GGA-PBE run on O6Pb2SnTi (Fm-3m) (remark: doubtful: the cell is unstable against strain in DFT) finished: bulk elastic modulus = 159 GPa
GGA-PBEsol run on Ge3Si3N8 (Pm) finished: electron effective mass m* = 0.38 m_0